Sr2MnCoO6 (#123) by PET-OMat-S (machine-learned potential) -> elastic constant C44 87.68 GPa, Poisson's ratio (Hill average) 0.262, longitudinal speed of sound in a polycrystal 6.238 km/s, transverse speed of sound in a polycrystal 3.542 km/s, elastic Debye temperature 517.5 K
WZ AlAs by PBE -> energy relative to the zinc blende structure 5.37 meV/atom